{"compound": "InP", "system": "vacancy–selenium defect pair (VIn–SeP), charge -1, spin 1/2, about Cs symmetry, nucleus: Se with 3 In at 2.64 to 2.66 Å, part of the defect, 4.17 Å from the atom with the most spin", "method": "PBEsol on HSE06 geometries", "remark": "the isotropic part lacks core polarization; in a test radical the isotropic part was over 25% off the all-electron value", "Fermi contact hyperfine parameter a of ⁷⁷Se [MHz]": -3.49, "uniaxial hyperfine parameter (A∥ − A_iso)/2 of selenium-77 [MHz]": 1.83}